Calculated properties

Calculations on the Ge1−xSnx (x = 0.125)/Si0.5625Ge0.34375Sn0.09375 interface, coherently strained to (001)-oriented Ge with HSE06 + spin-orbit coupling yield an E_c(second layer) - E_c(first layer) of -0.184 eV, an E_v(first layer) - E_v(second layer) of 0.559 eV and a calculated E_g(second layer) of 0.759 eV.

With HSE06 + spin-orbit coupling, we obtain for In0.125Ga0.875Sb/In0.3125Ga0.6875As0.25Sb0.75 on In0.125Al0.875Sb(001) an E_c(second layer) - E_c(first layer) of -0.230 eV, an E_v(first layer) - E_v(second layer) of 0.0858 eV, a calculated E_g(first layer) of 0.316 eV and a calculated E_g(second layer) of 0.172 eV.

Calculations on AlAs0.6875Sb0.3125/In0.0625Al0.9375As0.5Sb0.5 on In0.6875Al0.3125As(001) with HSE06 + spin-orbit coupling yield an E_c(second layer) - E_c(first layer) of 0.155 eV, an E_v(first layer) - E_v(second layer) of -0.0451 eV, a calculated E_g(first layer) of 1.44 eV and a calculated E_g(second layer) of 1.55 eV.

Calculations on Hg0.5625Zn0.3125Cd0.125S0.125Se0.875/Hg0.1875Cd0.8125S on InP(110) with HSE06 + spin-orbit coupling yield an E_c(second layer) - E_c(first layer) of 0.359 eV, an E_v(first layer) - E_v(second layer) of 0.720 eV, a calculated E_g(first layer) of 0.645 eV and a calculated E_g(second layer) of 1.72 eV.

Calculations on In0.25Ga0.75N/Al0.375Ga0.625N on ZnO(10−10) with HSE06 + spin-orbit coupling yield an E_c(second layer) - E_c(first layer) of 0.886 eV, a calculated E_g(first layer) of 2.42 eV and a calculated E_g(second layer) of 3.63 eV.

With HSE06 + spin-orbit coupling, we obtain for Hg0.625Cd0.375S/CdS on InP(001) an E_c(second layer) - E_c(first layer) of 0.733 eV, an E_v(first layer) - E_v(second layer) of 0.432 eV, a calculated E_g(first layer) of 0.926 eV and a calculated E_g(second layer) of 2.09 eV.

With a dielectric-dependent hybrid + spin-orbit coupling, we obtain for the β-AlInxGa1−xO3 (x = 0.5)/β-Ga2O3 interface, coherently strained to (−201)-oriented β-Ga2O3 an E_c(second layer) - E_c(first layer) of -0.294 eV, a calculated E_g(first layer) of 5.13 eV and a calculated E_g(second layer) of 5.05 eV.

With a dielectric-dependent hybrid + spin-orbit coupling, we obtain for SrZrO3/La0.5Y0.5LuO3 on SrZr0.25Sn0.75O3(001) (remark: this method failed a lab check: barrier for electrons) an E_c(second layer) - E_c(first layer) of 1.54 eV.